| Compound | Space group | System | Functional | Lowest optical-branch frequency at the BZ center (negative for an imaginary mode) [cm⁻¹] |
|---|---|---|---|---|
| Nb3VSn2 | Amm2 | on the lattice of HfNb3Sn2 | r²SCAN | 96.76 |
| MgSb4O8 | P-1, No. 2 | keeping the MgBi4O8 lattice | r²SCAN | -181.9 |